Calculated properties

Crystal & Symmetry & Case & Theory & Remark & Result \\
\hline
Ge$_{3}$Ni$_{2}$O$_{8}$(100) surface & #12 & film thickness 9.4 Å & HSE06 hybrid DFT & - & largest local spin magnetic moment μ$_{spin}$ 1.741 μ_B \\
GeLaPPd(100) surface & #129 & film thickness 10.4 Å & GGA-PBEsol & - & average DOS within approximately ±0.2 eV of the Fermi level 0.582 states/eV per atom \\
As$_{2}$HfNi$_{2}$ & #164 & neutral V$_\text{As}$ defect, supercell size: 30 atoms, reference: pure elements & AM05 & doubtful: it includes the strain energy of another functional's geometry & formation energy 3.30 eV \\
Cl$_{2}$Cs$_{2}$F$_{4}$Rh(100) surface & #139 & film thickness 13.8 Å & HSE06 hybrid DFT & - & ionisation energy 7.55 eV \\
Fe$_{2}$Se$_{27}$Zn$_{25}$ & #44 & pair in the close arrangement & GGA-PBEsol & doubtful & theoretical maximum bandgap in the neighbourhood of the Fermi energy 0.264 eV \\
TaRu2Ge & I4/mmm & (100) surface, 10.3 Å film & GGA-PBEsol & - & average DOS within approximately ±0.2 eV of the Fermi level 0.748 states/eV per atom \\
LaYRhCu & F-43m & (110) surface, 9.9 Å film & PET-OMAD-S (machine-learned potential) & - & surface energy γ 0.78 J/m^2 \\
GaMnPd$_{14}$ & #123 & neutral N$_\text{i}$ defect, supercell size: 32 atoms, reference: pure elements & r2SCAN meta-GGA & - & formation energy 1.49 eV \\
2H-barium nickelate & #194 & As$_\text{Ni}$ defect, sublattice concentration 1/6 & r2SCAN+rVV10 & doubtful: it includes the strain energy of another functional's geometry & substitution energy -1.10 eV \\
Al$_{12}$Co & #204 & - & GGA-PBEsol & - & V/N 15.7 Å³ per atom \\
Mn$_{2}$SiW(110) surface & #225 & film thickness 6.1 Å & HISS & - & average DOS within approximately ±0.2 eV of the Fermi level 0.256 states/eV per atom; spin polarisation in the vicinity of the Fermi level -0.43 %; largest local spin magnetic moment μ$_{spin}$ 3.639 μ_B \\
BInZr$_{3}$ & #221 & neutral V$_\text{B}$ defect, supercell size: 35 atoms, reference: pure elements & r2SCAN+SOC & doubtful: it includes the strain energy of another functional's geometry & formation energy 1.86 eV \\